Calculated properties

monoclinic Y5P (C2/m) / PET-MAD-S 1.6 (machine-learned potential) / mean atomic volume: 31.2 Å3/atom
rhombohedral InAlPAs (R3m), under 3 GPa / LMBJ / computed band gap: 2.08 eV
rhombohedral ordered Mg0.4Cd0.6Se (R3m) / r2SCAN / lowest zone-center optical phonon frequency (negative if imaginary): 25.82 cm-1 / average high-frequency dielectric constant: 5.449 / zero-frequency electronic refractive index (directional average): 2.334
tetragonal W2Mo2Si7Ge (I4mm) / r2SCAN / mean atomic volume: 13.6 Å3/atom
hexagonal ZrAl2 (P6/mmm) / AM05 (remark: without LO-TO splitting) / maximum zone-center phonon frequency (no LO-TO splitting): 412 cm-1
trigonal TaNb3TiN5 (P3m1) / PBEsol / enthalpy of formation: -1.39 eV per atom
Ca2PtPd (Fm-3m) / HSE06 (remark: doubtful: it includes the strain energy of another functional's geometry) / enthalpy of formation: -0.84 eV per atom
tetragonal HfTiSi2O8 (I-4m2) / PBEsol / mean atomic volume: 10.2 Å3/atom